Computed values

When a substitutional Zn impurity at the Al site in w-AlN (charge +1, spin 1, about Cs symmetry, nucleus: Al with 4 N at 1.88 to 1.89 Å, 3.74 Å from the atom with the most spin, mean of 2 alike) is calculated with PBEsol on HSE06 geometries (remark: the isotropic part lacks core polarization), the isotropic ²⁷Al HFCC is -3.04 MHz and the ²⁷Al anisotropic hyperfine constant b (A∥ = a + 2b) is 0.87 MHz. When a substitutional Os impurity at the Al site in alpha-Al2O3 (charge -2, spin 1/2, about C1 symmetry, nucleus: Al with 6 O at 1.79 to 2.15 Å, 2.59 Å from the atom with the most spin) is calculated with PBEsol on HSE06 geometries (remark: this charge is never the stable one; the isotropic part lacks core polarization), the isotropic ²⁷Al HFCC is 52.4 MHz and the ²⁷Al anisotropic hyperfine constant b (A∥ = a + 2b) is 2.19 MHz.